{"formula": "Mn₃N", "sg": "P6₃22", "xc": "r²SCAN", "misfit strain ε on Ni(111) (optimal simple match with symmetry preserved) [%]": 0.2}